Task: estimate the r²SCAN+U shifted to the HSE06 gap result for CaFe2SnO6 (R3).
Answer: refractive index at 589 nm (E ⊥ c) 2.22 and c-axis refractive index at 589 nm 2.16

Q: What does r²SCAN+rVV10 shifted to the HSE06 gap give for C7H7ClN2 (P-1)?
A: The n(589 nm) at 46° from the a axis is 1.57, the refractive index n for 589 nm light polarised at 21° to the c axis is 1.86 and the 589 nm refractive index along an indicatrix axis inclined at 42° to b is 2.08.

Q: What does r²SCAN+rVV10 shifted to the HSE06 gap give for In2SiTe (I-42d)?
A: The refractive index at 589 nm (E ⊥ c) is 4.42 and the c-axis refractive index at 589 nm is 4.52.

Task: estimate the r²SCAN+rVV10 shifted to the HSE06 gap result for TlNpBr5 (C2/c).
Answer: refractive index n for 589 nm light polarised at 20° to the c axis 2.03, nb(589 nm) 2.14 and n(589 nm) at 44° from the a axis 2.17

Q: What does r²SCAN shifted to the HSE06 gap give for Y5As2O10Cl (C2/m)?
A: The refractive index n for 589 nm light polarised at 4° to the c axis is 1.98, the nb(589 nm) is 2.05 and the 589 nm index of refraction with vibration direction approximately normal to (100) is 2.06.

Q: What does r²SCAN+rVV10 shifted to the HSE06 gap give for EuSn3I8 (R-3m)?
A: The refractive index at 589 nm (E ⊥ c) is 2.42 and the c-axis refractive index at 589 nm is 2.33.

Task: estimate the r²SCAN+rVV10 shifted to the HSE06 gap result for C15H14F2N2Si (P-1).
Answer: n(589 nm) at 7° from the a axis 1.63, 589 nm refractive index along an indicatrix axis inclined at 27° to b 1.90 and refractive index n for 589 nm light polarised at 36° to the c axis 2.58

Q: What does r²SCAN+U shifted to the HSE06 gap give for CsMn(PO4)2 (C2/m)?
A: The refractive index n for 589 nm light polarised at 17° to the c axis is 1.62, the n(589 nm) at 23° from the a axis is 1.98 and the nb(589 nm) is 2.00.

Task: estimate the r²SCAN+rVV10 shifted to the HSE06 gap result for K2CaCdBi2 (Ibam).
Answer: index of refraction along a at a wavelength of 589 nm 4.08, nb(589 nm) 3.72 and c-axis refractive index at 589 nm 4.19

Task: estimate the r²SCAN+rVV10 shifted to the HSE06 gap result for Cd2Br3Cl (Pm).
Answer: refractive index at 589 nm normal to the ab plane 1.98, index of refraction along a at a wavelength of 589 nm 2.01 and nb(589 nm) 2.02

Task: estimate the r²SCAN+rVV10 shifted to the HSE06 gap result for BaCdCl4 (P4/nbm).
Answer: refractive index at 589 nm (E ⊥ c) 1.77 and c-axis refractive index at 589 nm 1.79

Q: What does r²SCAN+U+rVV10 shifted to the HSE06 gap give for TlSnVCl6 (P312)?
A: The refractive index at 589 nm (E ⊥ c) is 1.38 and the c-axis refractive index at 589 nm is 1.98.